Simulation summary

MoS2, doped with 10^18.5 cm⁻³ Ta and 10^16.6 cm⁻³ O, grown at 600 °C with anion share 1 and 10^−4 bar of hydrogen, annealed at 600 °C
functional: r2SCAN
remark: hydrogen from H2 or its compound with the anion, whichever gives it the lower chemical potential; an upper limit
log10 of the compensating charge per cm³: 12